Calculated properties

ordered Sn0.5Si0.25Ge0.25O2 (Immm) / DFT-PBE (remark: doubtful: it includes the strain energy of another functional's geometry) / alloy formation enthalpy from the Cmmm parent compounds SnSiO4 and SnGeO4: 3.494 meV per atom